Computed values

crystal  symmetry  theory  permittivity at 633 nm (ε1)  permittivity at 633 nm (ε2)
Au1 Ca2 N1 Pd1  P4/mmm  DFT (r2SCAN)  7.6  16
Al1 Nb1  P4/mmm  DFT (r2SCAN)  -5.1  18
Rh1 Ta1 Ti1  C2/m  DFT (r2SCAN)  3.6  26
In2 Ir1 La5  Pbam  DFT (r2SCAN)  -2.9  18